Relaxed structures from a DFT study of interstitial Ti in YAl3N4 (Cm)

They can include metastable forms and reference structures, such as a clean host or a free molecule. Learned potentials proposed many of the starting structures, and made any amorphous part.

A periodic cell (Al27N36TiY9, charge -3, net moment 3 μB), relaxed in DD-RSH-CAM with forces of up to 0.18 eV/Å left:
73
Lattice="0 -9.8123 0 9.1326 0 5.0285 -8.6343 -4.9061 5.0669" pbc="T T T"
Y 0.053 -9.579 0.037
Y 0.057 -3.117 0.08
N -0.056 -1.39 1.386
N 0.319 -7.95 1.458
N 0.332 -4.76 1.531
Al 2.434 -8.049 1.701
Al 2.154 -3.967 1.983
Al 1.532 -1.407 2.316
Al -1.5 -11.342 2.545
Al -1.33 -8.158 2.572
Al -1.365 -4.789 2.558
Ti 0.907 -6.4 2.858
N 4.811 -8.269 3.439
N 4.862 -4.97 3.427
N 4.829 -1.709 3.415
N -1.299 -6.461 3.514
N -1.351 -3.16 3.519
N -4.651 -9.937 3.595
N -1.458 -9.745 3.592
N -4.667 -6.61 3.724
N -4.593 -3.489 3.66
N 7.236 -9.815 4.037
Al -5.366 -11.608 4.116
N 7.316 -6.593 4.07
N 7.274 -3.329 4.074
N 1.031 -11.252 4.166
Al -5.408 -8.312 4.204
Al -5.493 -5.012 4.278
Al 6.35 -8.192 4.519
N 0.776 -8.029 4.477
Al 6.385 -4.969 4.512
N 0.833 -4.937 4.516
Al 6.38 -1.661 4.502
Al 0.208 -3.212 4.667
Al 0.105 -9.709 4.762
Y 2.962 -8.168 4.751
Y 3.037 -5.003 4.758
Y 3.137 -1.72 4.859
Y -8.482 -11.242 5.039
Y -2.917 -13.071 5.137
Y -2.917 -6.678 5.067
Al 0.079 -6.494 5.126
Y -3.095 -9.886 5.213
N -4.959 -11.823 5.908
N -4.973 -8.484 6.006
N 3.311 -9.829 6.128
N 3.309 -6.604 6.213
N 3.307 -3.376 6.178
N -2.512 -4.994 6.344
N -2.29 -8.227 6.386
N 6.096 -4.95 6.446
N 5.981 -1.681 6.416
N -2.365 -11.474 6.454
N 6.077 -8.196 6.461
N -5.744 -4.999 6.475
N 0.093 -13.081 6.697
N 0.165 -9.863 6.76
Al 5.031 -9.837 6.89
Al 5.039 -3.385 6.921
Al 5.042 -6.579 6.954
N 0.076 -6.538 6.973
Al -0.777 -11.465 7.267
Al -0.751 -8.253 7.308
Al -0.883 -4.889 7.269
Al 1.976 -9.867 7.435
Al 1.903 -3.357 7.411
Al -3.919 -11.532 7.508
Al -3.769 -8.253 7.507
Al 1.946 -6.588 7.511
Al -3.925 -4.991 7.538
N 2.061 -11.551 8.403
N 2.014 -8.254 8.501
N 1.997 -4.957 8.486

A periodic cell (Al27N36TiY9, charge -3, net moment 1 μB), relaxed in DD-RSH-CAM with forces of up to 0.16 eV/Å left:
73
Lattice="0 -9.8123 0 9.1326 0 5.0285 -8.6343 -4.9061 5.0669" pbc="T T T"
Y 0.038 -9.498 0.044
Y 0.077 -3.063 0.137
N -0.089 -1.302 1.373
N 0.294 -7.829 1.461
N 0.284 -4.782 1.528
Al 2.473 -8.005 1.71
Al 2.199 -4.023 1.982
Al 1.528 -1.451 2.267
Al -1.505 -11.322 2.542
Al -1.356 -8.123 2.576
Al -1.401 -4.8 2.552
Ti 0.881 -6.364 2.914
N 4.805 -8.26 3.434
N 4.843 -1.72 3.41
N -1.35 -6.458 3.548
N 4.889 -4.997 3.453
N -1.349 -3.157 3.504
N -4.653 -9.937 3.586
N -1.448 -9.723 3.582
N -4.709 -6.609 3.724
N -4.599 -3.491 3.653
N 7.237 -9.809 4.037
Al -5.351 -11.608 4.111
N 1.029 -11.263 4.14
N 7.334 -6.605 4.059
N 7.294 -3.346 4.095
Al -5.413 -8.321 4.225
Al -5.508 -5.003 4.284
N 0.775 -8.002 4.44
Al 6.347 -8.189 4.514
N 0.787 -4.998 4.503
Al 6.399 -4.978 4.531
Al 6.391 -1.668 4.505
Al 0.114 -9.706 4.745
Y 3.032 -5.002 4.743
Al 0.209 -3.234 4.651
Y 2.961 -8.179 4.766
Y 3.133 -1.726 4.839
Y -8.474 -11.194 5.008
Y -2.911 -13.078 5.13
Y -2.981 -6.696 5.106
Y -3.076 -9.89 5.203
Al -0.011 -6.527 5.155
N -4.932 -11.807 5.903
N -4.889 -8.504 5.996
N 3.319 -9.84 6.116
N 3.296 -6.616 6.215
N 3.3 -3.383 6.167
N -2.341 -11.483 6.44
N -2.253 -8.239 6.395
N -2.506 -5 6.352
N 5.979 -1.684 6.416
N 6.067 -8.192 6.452
N -5.742 -4.962 6.468
N 6.074 -4.96 6.451
N 0.105 -13.094 6.682
N 0.187 -9.869 6.75
Al 5.036 -9.84 6.883
Al 5.032 -3.386 6.913
N 0.082 -6.553 6.995
Al 5.026 -6.582 6.965
Al -0.754 -11.475 7.247
Al -0.729 -8.271 7.336
Al -0.874 -4.896 7.272
Al 1.992 -9.879 7.427
Al 1.906 -3.371 7.407
Al -3.878 -11.521 7.498
Al -3.743 -8.287 7.517
Al 1.946 -6.601 7.529
Al -3.925 -4.991 7.541
N 2.077 -11.564 8.393
N 2.005 -8.286 8.522
N 1.978 -4.959 8.499

A periodic cell (Al27N36TiY9, charge +1, net moment 1 μB), relaxed in DD-RSH-CAM with forces of up to 0.18 eV/Å left:
73
Lattice="0 -9.8123 0 9.1326 0 5.0285 -8.6343 -4.9061 5.0669" pbc="T T T"
N 0.147 -1.638 1.269
N 0.177 -8.115 1.466
N 0.18 -4.968 1.461
Al 1.846 -1.636 2.04
Al 2.036 -8.248 2.071
Al 2.039 -4.836 2.069
Al -1.614 -8.343 2.186
Al -1.613 -4.74 2.187
Al -1.336 -1.635 2.406
N -1.844 -6.541 2.715
Ti 0.156 -6.539 2.912
N 4.706 -8.195 3.312
N 4.706 -4.888 3.312
N -1.246 -9.787 3.356
N -1.247 -3.295 3.357
N 4.754 -1.635 3.443
N -4.591 -9.835 3.948
N -4.592 -3.25 3.948
N 1.222 -1.636 3.888
N 1.372 -8.097 3.973
N -4.552 -6.542 3.966
N 1.372 -4.987 3.97
Al 6.301 -8.208 4.342
Al 6.301 -4.878 4.342
Al 0.389 -9.76 4.404
Al 0.388 -3.326 4.404
Al -5.512 -11.449 4.453
Al -5.426 -8.177 4.472
Al -5.427 -4.91 4.47
Al 6.357 -1.636 4.473
Y -2.451 -6.544 4.915
Y -2.673 -9.792 5.038
Y -2.674 -3.296 5.039
Y 3.15 -1.639 4.953
Y -8.557 -14.669 5.073
Y -8.561 -8.227 5.067
Y 3.368 -8.193 5.071
Y 3.366 -4.898 5.071
Al 0.645 -6.546 5.169
N -2.531 -11.451 6.333
N 5.849 -8.324 6.284
N 5.851 -4.763 6.285
N 3.299 -9.876 6.351
N -2.499 -8.12 6.352
N 3.384 -6.546 6.409
N -2.498 -4.969 6.353
N 3.299 -3.215 6.35
N -5.797 -11.449 6.505
N 0.11 -9.794 6.494
N -5.769 -8.141 6.506
N -5.772 -4.943 6.503
N 0.111 -3.294 6.493
N 6.023 -1.637 6.481
N 0.252 -6.546 6.956
Al -0.844 -11.45 7.092
Al 4.991 -9.896 7.086
Al 5.233 -6.543 7.138
Al 4.991 -3.19 7.086
Al -0.841 -8.179 7.197
Al -0.84 -4.909 7.198
Al -4.002 -11.448 7.448
Al 1.881 -9.823 7.494
Al -3.974 -8.12 7.459
Al -3.975 -4.964 7.458
Al 1.881 -3.265 7.492
Al 2.055 -6.545 7.685
N 1.979 -11.45 8.507
N 2.09 -4.858 8.549
N 2.093 -8.23 8.55
N -1.375 -14.701 9.036
N -1.449 -11.449 8.963
N -1.378 -8.196 9.035
Y 0.452 -11.448 10.055

A periodic cell (Al27N36TiY9, charge -2), relaxed in DD-RSH-CAM:
73
Lattice="0 -9.8123 0 9.1326 0 5.0285 -8.6343 -4.9061 5.0669" pbc="T T T"
N 0.282 -4.958 1.38
N 0.277 -1.595 1.374
N 0.005 -8.185 1.489
N 2.825 -6.701 2.449
Al 1.837 -4.962 2.42
N 2.81 -3.273 2.396
Al 1.831 -1.588 2.416
N 2.822 -9.665 2.461
Al 1.517 -8.185 2.524
Al -1.26 -4.931 2.46
Al -1.26 -1.616 2.461
Al -1.435 -8.182 2.578
Al 4.77 -9.8 2.736
Al 4.777 -6.561 2.738
Al 4.681 -3.276 2.702
N -1.173 -3.275 3.359
N -4.607 -9.723 3.537
N -4.591 -6.616 3.549
N -1.41 -6.497 3.547
N -1.412 -9.863 3.55
N 5.066 -8.181 3.633
N 4.986 -4.918 3.62
N 4.994 -1.632 3.612
N -4.499 -3.263 3.812
Al -5.558 -11.322 3.862
Al -5.552 -5.025 3.871
N 1.106 -11.403 4.193
N 1.115 -4.96 4.198
N 0.932 -8.179 4.268
Al 6.592 -4.905 4.527
Al 0.345 -3.275 4.509
Al 6.595 -1.64 4.527
Al 0.149 -9.833 4.631
Al 6.632 -8.179 4.565
Al 0.15 -6.527 4.63
Y 3.161 -8.182 4.708
Y 3.234 -4.946 4.936
Y 3.231 -1.613 4.913
Y -8.225 -11.529 5.104
Y -3.036 -9.825 5.091
Y -8.302 -8.184 5.082
Y -3.023 -6.532 5.099
Y -8.217 -4.836 5.102
Y -2.512 -3.27 5.096
Ti -5.299 -13.069 5.777
N 3.388 -9.704 6.226
N 3.397 -6.677 6.252
N 3.456 -3.272 6.26
N -2.622 -11.443 6.444
N -2.676 -8.185 6.426
N -2.627 -4.907 6.445
N 6.181 -4.887 6.437
N -0.068 -3.272 6.446
N 6.181 -1.655 6.439
N -0.088 -9.81 6.532
N 6.134 -8.178 6.452
N -0.097 -6.547 6.53
Al 5.232 -9.857 6.848
Al 5.246 -6.497 6.858
Al 5.196 -3.269 6.994
Al -0.879 -11.435 7.2
Al 1.696 -9.812 7.184
Al -0.949 -8.181 7.166
Al 1.687 -6.545 7.188
Al -0.883 -4.916 7.201
Al 1.784 -3.271 7.201
N 1.898 -11.428 8.045
Al 3.663 -8.161 8.016
N 1.903 -4.927 8.039
N 1.855 -8.177 8.135
N -1.14 -11.443 9.089
N -1.165 -8.18 9.084
N -1.136 -4.912 9.09

A periodic cell (Al27N36TiY9, charge -2, net moment 2 μB), relaxed in DD-RSH-CAM with forces of up to 0.10 eV/Å left:
73
Lattice="0 -9.8123 0 9.1326 0 5.0285 -8.6343 -4.9061 5.0669" pbc="T T T"
N 0.289 -4.964 1.373
N 0.286 -1.59 1.369
N 0.072 -8.188 1.461
Al 1.834 -4.967 2.432
Al -1.253 -4.934 2.448
N 2.803 -3.273 2.406
Al -1.254 -1.614 2.448
Al 1.829 -1.582 2.426
N 2.828 -9.688 2.562
Al -1.394 -8.184 2.566
Al 1.534 -8.186 2.566
N 2.828 -6.677 2.554
Al 4.68 -3.276 2.698
Al 4.767 -9.8 2.766
Al 4.774 -6.557 2.774
N -1.145 -3.275 3.34
N -1.409 -9.863 3.543
N -1.404 -6.499 3.537
N -4.618 -9.742 3.55
N -4.604 -6.593 3.566
N 5.006 -4.905 3.615
N 5.014 -1.642 3.603
N 5.059 -8.181 3.663
N -4.471 -3.274 3.715
Al -5.546 -11.385 3.868
Al -5.549 -4.957 3.87
N 1.094 -11.405 4.197
N 1.1 -4.956 4.203
N 0.919 -8.18 4.292
Al 6.602 -4.9 4.524
Al 0.348 -3.274 4.516
Al 6.603 -1.643 4.522
Al 0.144 -9.839 4.64
Al 6.624 -8.178 4.575
Al 0.146 -6.521 4.637
Y 3.16 -8.182 4.741
Y 3.233 -4.965 4.908
Y 3.232 -1.593 4.885
Y -2.547 -3.269 4.989
Y -8.25 -11.512 5.075
Y -3.046 -9.837 5.098
Y -8.284 -8.185 5.085
Y -3.026 -6.527 5.1
Y -8.246 -4.856 5.07
Ti -5.224 -13.06 5.901
N 3.394 -9.712 6.243
N 3.439 -3.271 6.207
N 3.404 -6.668 6.269
N -2.675 -11.499 6.428
N -2.676 -8.187 6.419
N -2.681 -4.856 6.419
N 6.193 -4.894 6.424
N -0.082 -3.271 6.441
N 6.192 -1.649 6.425
N -0.103 -9.825 6.539
N 6.159 -8.178 6.468
N -0.113 -6.533 6.536
Al 5.237 -9.86 6.861
Al 5.25 -6.493 6.874
Al 5.189 -3.271 6.935
Al -0.915 -11.456 7.183
Al 1.698 -9.826 7.188
Al -0.949 -8.182 7.165
Al 1.688 -6.533 7.19
Al -0.919 -4.895 7.18
Al 1.782 -3.27 7.172
N 1.904 -11.445 8.048
Al 3.664 -8.161 8.033
N 1.902 -4.911 8.038
N 1.849 -8.178 8.128
N -1.152 -11.448 9.076
N -1.145 -8.178 9.083
N -1.151 -4.905 9.072

A periodic cell (Al27N36TiY9, charge -4), relaxed in DD-RSH-CAM:
73
Lattice="0 -9.8123 0 9.1326 0 5.0285 -8.6343 -4.9061 5.0669" pbc="T T T"
Y 0.032 -3.494 0.143
N 0.269 -1.572 1.173
Al -1.921 -8.196 1.807
Al 2.807 -8.136 1.825
N 0.895 -8.037 1.776
N 0.866 -5.033 1.772
Al -1.893 -4.926 1.823
Al 2.083 -1.421 1.843
Al 2.77 -4.95 1.959
Al -1.465 -1.622 2.054
N -1.474 -6.569 2.55
N -1.293 -3.353 2.746
N -1.381 -9.724 2.842
Ti 0.561 -6.508 2.967
Al 0.37 -9.196 3.216
N 4.44 -8.264 3.215
N 4.564 -4.826 3.2
Al 0.5 -3.869 3.349
N 4.596 -1.661 3.438
N 1.793 -10.245 3.463
N -4.376 -6.575 3.813
N -4.396 -9.795 3.88
N 6.612 -6.586 3.866
N -4.294 -3.297 3.884
N 6.948 -9.87 4.125
N 7.013 -3.206 4.152
Al -5.197 -11.465 4.441
Al -5.181 -4.939 4.398
Al 6.055 -8.258 4.455
Al -5.249 -8.151 4.478
Al 6.197 -4.867 4.457
Al 6.111 -1.648 4.536
N 0.384 -7.942 4.589
N 0.03 -5.19 4.605
Y 2.786 -8.425 4.847
Y -2.017 -6.575 4.795
Y 2.811 -1.735 4.844
Y -2.386 -9.797 4.898
Y -2.195 -3.414 4.868
Y 9.121 -9.571 5.024
Y 3.142 -4.882 4.97
Y 8.896 -6.553 5.112
Al 0.804 -6.507 5.636
N -2.168 -11.514 6.173
N -5.388 -4.946 6.229
N -5.1 -11.424 6.279
N -2.354 -8.165 6.324
N 5.387 -8.218 6.269
N 2.734 -6.617 6.266
N -2.399 -5 6.336
N 5.386 -4.944 6.255
N 3.052 -9.964 6.367
N -5.479 -8.055 6.359
N 3.103 -3.259 6.406
N 5.793 -1.642 6.428
Al 4.78 -9.884 7.02
Al 4.679 -6.606 6.982
Al 4.836 -3.231 7.039
N 0.095 -6.556 7.336
Al -3.873 -8.055 7.388
Al -3.899 -5.043 7.4
Al -3.575 -11.466 7.5
Al -0.834 -11.497 7.455
Al -0.887 -8.231 7.501
Al -0.928 -4.911 7.474
N 0.084 -13.12 7.639
N 0.069 -9.869 7.654
Al 1.934 -13.077 7.81
Al 1.917 -9.9 7.831
Al 1.914 -6.579 7.954
N 2.244 -4.919 8.725
N 2.208 -11.496 8.841
N 2.205 -8.23 8.751
